Calculated properties

compound, symmetry, system, method, remark, valence band maximum below the vacuum level [eV], experiment
TiS3, P21/m, "sheet, 2 layers", optB88-vdW, -, 5.68, -
(100)-oriented GaAl₄Sb₅ surface, Imm2, t_film = 8.7 Å, GGA-PBE, -, 4.63, -
(112̄0)-oriented Ga₃AsSb₂ surface, P3m1, t_film = 8.5 Å, GGA-PBE, -, 4.54, -
(010)-oriented CdHg₂Te₃ surface, Imm2, t_film = 6.9 Å, GGA-PBEsol, -, 5.11, -
CsTlClI, P4mm, "(110) surface, 10.5 Å film", GGA-PBE, -, 5.03, -
SnBiSbTe₄, C2/m, "freestanding sheet, N = 2 layers", r²SCAN+rVV10, -, 4.92, -
Mo2SeTe3, Pmn21, "sheet, 2 layers", vdW-DF-C09, doubtful, 4.62, -
BiSb3Se2Te4, Cm, "sheet, 1 layer", DFT-LDA, -, 5.26, -
(101̄0)-oriented hexagonal cadmium(II) telluride surface, -, t_film = 8.1 Å, GGA-PBEsol, -, 5.40, CdTe (F-43m): ionisation energy = 5.9 eV (sum of gap and electron affinity)
In₂SeS, R3m, "freestanding sheet, N = 4 layers", r²SCAN+D3(BJ), doubtful, 6.09, -
MoSSe, P-3m1, "sheet, 3 layers", PBE+D3(BJ), doubtful, 5.34, -
Ag₃PS₄ (silver orthothiophosphate), Pmn2₁, "(100) surface plane, t_film = 15.1 Å", LAK, -, 5.87, -